Calculated properties

DFT (PBE) predicts that a neutral Sn-on-Se antisite (next to 3 Pb and 3 Sn) in SnPb2Se3 (space group P-3m1, trigonal) (24-atom simulation cell) has an average displacement of first-nearest-neighbor atoms away from the defect site of -0.002 Å and a maximum displacement of a host atom from its unrelaxed position of 0.130 Å. DFT-LDA predicts that the (100) surface plane of B3N2P (space group Imm2, orthorhombic) (slab thickness = 4.1 Å) has an E_vac − E_VBM of 6.09 eV. HSE06@PBE gives Y2PF3 (space group Cmmm, orthorhombic) a calculated widest gap in the density of states around EF of 1.872 eV and a calculated occupied-unoccupied gap of 1.872 eV. When CaTiO3 (I4/mcm) is measured, a = 5.498, c = 7.783 Å (tetragonal, high-temperature phase, between 1498 and 1634 K). When CaTiO3 (perovskite, Pnma) is measured, the density is 4.0439 g/cm³ (X-ray). DFT (PBE) gives tetragonal calcium titanate a crystallographic density Dx of 3.946 g/cm^3, an average nearest-neighbour interatomic distance of 2.057 Å, a lattice parameter a of 5.407 Å, a unit-cell parameter c of 7.825 Å and a mean bond length at the Ca site for 12-fold coordination of 2.738 Å. DFT (PBE) predicts that TaVC2 (space group P4/mmm) has a lattice parameter a of 3.079 Å, a unit-cell parameter c of 4.330 Å, a crystallographic density Dx of 10.35 g/cm^3, an average nearest-neighbour interatomic distance of 2.165 Å and a shortest interatomic contact of 2.165 Å. DFT (PBE) predicts that ordered Cs0.25Rb0.75Cl (space group Im-3m, cubic) (remark: doubtful: it includes the strain energy of another functional's geometry) has an enthalpy of mixing ΔH_mix from the Pm-3m end members RbCl and CsCl of 6.934 meV per atom. DFT (PBEsol) gives the (10-10) surface plane of α-zirconium (slab thickness = 11.0 Å) an average nearest-neighbour interatomic distance of 3.107 Å, a slab thickness between the outermost nuclei of 8.948 Å and a shortest interatomic contact of 3.078 Å. PET-OMAD-S+D3(BJ) (machine-learned potential) gives the (100) surface plane of ordered Cd0.5Zn0.5F2 (space group Cmmm, orthorhombic) (slab thickness = 13.9 Å) a surface energy of 0.70 J/m2.